(010)-oriented Cs$_{2}$NiPo$_{2}$ surface (Immm), film 8.4 angstroms in thickness by HSE12 -> calculated band gap 1.62 eV
Ti$_{2}$Pd$_{9}$Al (P4/mmm), lead atom occupying an aluminum lattice site, 1/4 substitution by DFT (r2SCAN) -> density of states within about 0.4 eV of the Fermi level 0.384 states/eV per atom
HfZrSnN (P$\bar{6}$m2), neutral zirconium-on-hafnium antisite, 32-atom simulation cell by DFT (PBEsol) -> density of states within about 0.4 eV of the Fermi level 0.436 states/eV per atom
ScIn$_{2}$CrS$_{6}$ (R3) by hybrid DFT (HSE06) -> calculated widest gap near the Fermi level 2.421 eV, calculated gap between filled and empty levels 2.421 eV, largest spin moment on one atom 2.958 μB
CaPt$_{4}$Ge$_{2}$ (P4$_{2}$/mnm), neutral interstitial hydrogen atom, 28-atom simulation cell by r2SCAN+SOC -> density of states within about 0.4 eV of the Fermi level 0.385 states/eV per atom
BaYF5 (C2/c), Eu substituting for Y, 1 in 4 by DFT (r2SCAN) -> net spin moment of the cell 6 μB, largest spin moment on one atom 5.963 μB
Ra$_{2}$MgSb$_{2}$ (Ibam), neutral antimony vacancy defect, 30-atom simulation cell by TPSS -> calculated widest gap near the Fermi level 0.560 eV, calculated gap between filled and empty levels 0.000 eV
La4AgAl (P4/mmm), (110) surface, 8.2 Å film by DFT (r2SCAN) -> density of states within about 0.2 eV of the Fermi level 1.225 states/eV per atom
In$_{4}$N$_{3}$As (P3m1) by N12 -> calculated band gap 0.00 eV
Pb$_{2}$Sn$_{2}$S$_{2}$TeSe (C2/m) by PET-OMat-S (machine-learned potential) -> bulk modulus 31 GPa
Cr$_{3}$Ir (Pm$\bar{3}$n), tin atom occupying an iridium lattice site, 1/8 substitution by DFT (r2SCAN) -> lattice constant a 4.633 Å, mean distance from the doped site to its 12 nearest neighbours 2.665 Å, change in volume per atom 1.462 %
CaLaNi4Ge2 (P-6m2), (11-20) surface, 8.1 Å film by hybrid DFT (HSE06) (remark: doubtful: it includes the strain energy of another functional's geometry) -> surface energy 1.38 J/m²
Cd3ZnS3Te (R3m) by PET-MAD-S 1.6 (machine-learned potential) -> shear modulus (Hill average) 18.50 GPa, Young's modulus (Hill average) 50.00 GPa, elastic constant C11 83.73 GPa, elastic constant C12 40.57 GPa, elastic constant C13 40.58 GPa, elastic constant C33 93.22 GPa
(001)-oriented BaAuGe$_{2}$ surface (Cmcm), film 11.2 angstroms in thickness by DFT (LDA) -> density of states within about 0.2 eV of the Fermi level 0.498 states/eV per atom
YNb$_{2}$O$_{6}$ (C2/m) by HISS -> calculated band gap 0.00 eV
Au6Cu3Ga2 (P-1) by DFT (PBEsol) -> bulk modulus 148 GPa
La2C2O (C2/c), (010) surface, 4.3 Å film by HSE12s -> calculated band gap 0.00 eV
Ba$_{3}$In$_{2}$WO$_{9}$ (P$\bar{3}$m1), neutral barium vacancy defect (site 2 of 2), 45-atom simulation cell, with respect to the elemental phases by r2SCAN+rVV10 -> formation energy 9.19 eV
LaIrIn$_{2}$ (Cmcm) by DFT (r2SCAN) -> formation energy -0.70 eV per atom
ordered ScTe$_{0.5}$S$_{0.5}$ (P6$_{3}$/mmc) by DFT (PBEsol) -> formation energy -1.68 eV per atom
Ti2NbSn (Ama2), neutral Ti vacancy (site 1 of 2), 32-atom cell, from the pure elements by SevenNet-l3i5 (machine-learned potential) -> formation energy 1.65 eV
(001)-oriented TaPt$_{2}$ surface (Cmcm), film 7.1 angstroms in thickness by DFT (PBEsol) -> density of states within about 0.2 eV of the Fermi level 0.527 states/eV per atom
scheelite-type yttrium orthovanadate (I4$_{1}$/a), scandium atom occupying a vanadium lattice site, 1/4 substitution by DFT (LDA) -> net spin moment of the cell 2.002 μB, largest spin moment on one atom 0.443 μB
(10$\bar{1}$1)-oriented Ta$_{7}$Cr$_{6}$ surface (R$\bar{3}$m), film 12.6 angstroms in thickness by MACE-MPA-0 (machine-learned potential) -> surface energy 2.57 J/m²
BaCu$_{2}$Al$_{3}$ (Cmcm), nickel atom occupying a copper lattice site, 1/8 substitution by MACE-MPA-0 (machine-learned potential) -> substitution energy -0.61 eV
γ-CuTi-type TiAg, gold atom occupying a titanium lattice site, 1/16 substitution by vdW-DF-cx -> density of states within about 0.4 eV of the Fermi level 0.696 states/eV per atom
(110)-oriented TaTcIrAl surface (F$\bar{4}$3m), film 8.7 angstroms in thickness by DFT (LDA) -> calculated band gap 0.00 eV
Sc$_{3}$InO (R$\bar{3}$m), sulfur atom occupying an oxygen lattice site, 1/7 substitution by DFT (PBEsol) -> density of states within about 0.4 eV of the Fermi level 0.691 states/eV per atom
(110)-oriented Ir$_{8}$Cu surface (I4/mmm), film 5.7 angstroms in thickness by PBEsol+DMFT -> largest lasting moment of a d shell in the paramagnet 0.008 μB, largest instantaneous moment of a d shell 0.388 μB, mass enhancement of the quasiparticles 1.000
(110)-oriented ordered CoIn$_{0.2}$Al$_{0.8}$ surface (P4/mmm), film 8.0 angstroms in thickness by DFT (r2SCAN) -> mean distance to the nearest neighbour 2.439 Å, distance between the film's outermost nuclei 6.980 Å, shortest distance between two atoms 2.380 Å
Sn$_{3}$Ge$_{3}$Si$_{8}$ (R3m), arsenic atom occupying a germanium lattice site (site 3 of 3), 1/9 substitution by rev-vdW-DF2 (remark: doubtful: it includes the strain energy of another functional's geometry) -> substitution energy 0.57 eV
ordered HfS$_{0.5}$Se$_{1.5}$ (P3m1), neutral sulfur vacancy defect, 24-atom simulation cell by r2SCAN+D3(BJ) -> mean outward shift of the defect site's first shell of neighbours 0.077 Å, largest shift of a host atom 0.078 Å